Compound & Space group & Theory & Net moment with spins free to turn [μB per formula unit] \\
\hline
rhombohedral Ag$_{3}$Fe$_{3}$Sc$_{2}$O$_{3}$F$_{12}$ & R32, No. 155 & r²SCAN, by a search for non-collinear orders & 0.00 \\
orthorhombic K$_{2}$NaFe$_{3}$O$_{6}$ & Cmc2$_{1}$, No. 36 & r²SCAN+U, by a search for non-collinear orders & 0.00 \\
orthorhombic FeOBr (iron(III) oxide bromide) & Pmmn, No. 59 & r²SCAN+U+rVV10, by a search for non-collinear orders & 0.00 \\
rhombohedral Fe$_{3}$(OH)$_{9}$·H$_{2}$O & R3, No. 146 & r²SCAN+U+rVV10, by a search for non-collinear orders & 0.00 \\